Calculated properties

Ga10Zn5Ge5As6P14 in P1; r2SCAN meta-GGA; bulk modulus: 81 GPa
ThYGe2 in Cmcm; r2SCAN meta-GGA; net moment: 0.00 μB per atom
Cu3PO4 in P-3m1; r2SCAN+rVV10; volume: 11.1 Å³ per atom
CaLuSi2 in Pmma; r2SCAN meta-GGA; density: 5.22 g/cm³; energy above competing phases: 24 meV/atom; cohesive energy: 4.64 eV/atom; states at Fermi level: 0.35 per eV per atom
Rh2Pd3Au4Hg2Cd8 in Cmmm; r2SCAN meta-GGA; volume: 18.1 Å³ per atom
Ga2Si2O7 in P2_1/c; r2SCAN meta-GGA; density: 4.37 g/cm³; cohesive energy: 5.72 eV/atom
AlSc2Cu3O6 in R-3c; the study of doping limits (r2SCAN, against HSE06's band edges); p-type doping limit above the valence-band top: -0.89 eV; n-type doping limit below the conduction-band bottom: 2.21 eV
kyawthuite (BiSbO4) in C2/c; a fit to the RPA's screening (on r2SCAN's bands); inverse range of the screening: 1.38 Å⁻¹
Nb4Bi5AgO18 (100) surface in Pmc2_1; r2SCAN meta-GGA (remark: may be polar); surface energy: 1.38 J/m²
ZrYAs2 in P6_3/mmc; r2SCAN meta-GGA; volume: 22.5 Å³ per atom
AlIr2Ni2NaRbSi3 (001) surface in P4mm, without spin polarization; r2SCAN+rVV10; surface energy: 0.20 J/m²
NaHf4B6Bi2 in P-3m1; r2SCAN meta-GGA; shear modulus: 51 GPa; Young's modulus: 124 GPa
Re3Ir in P63/mmc, (0001) surface, slab: large; r2SCAN meta-GGA; adsorption energy of H2O by r2SCAN: -0.67 eV; adsorption energy of NH3 by r2SCAN: -1.16 eV; adsorption energy of H2O less that of NH3 by r2SCAN: 0.49 eV
Sr21B6N20 in Pm, neutral N vacancy; r2SCAN meta-GGA; change of the net moment by a vacancy: 1 μB
CaLaGaHfO6 in Pc; HSE06 hybrid DFT; theoretical band gap: 6.53 eV
Be4B6O13 in I-43m; HSE06 hybrid DFT; volume: 7.3 Å³ per atom